First-principles data

amorphous InGaZnO_x (In/Ga/Zn molar ratio 4/1/1), O atom (bonded to 4 In; 3.34 Å from the defect) at interstitial H (charge +1; as a hydroxyl; nearest metals Zn at 2.5 Å, In at 2.6 Å, Ga at 2.6 Å, In at 2.7 Å and In at 3.0 Å) / LAK on r2SCAN geometries (remark: such values missed their lab check; a learned potential made the glass) / ¹⁷O quadrupolar coupling constant C_Q: -2.39 MHz
polar orthorhombic (Pca21) HfO2 with Lu on 12.5% of the cation sites and Nb on 12.5% of the cation sites, stress-free, one quasi-random Hf24Lu4Nb4O64 cell, single domain, axis 1 the long one and 3 along the polarization as counted from fluorite / PBEsol (remark: not checked against measurements) / piezoelectric charge constant d33: -2.0 pm/V / piezoelectric charge constant d31: -3.9 pm/V / piezoelectric charge constant d32: -2.0 pm/V / piezoelectric charge constant d15: -3.4 pm/V / piezoelectric charge constant d24: 9.1 pm/V / d33,f of a substrate-clamped film along the c axis: -3.79 pm/V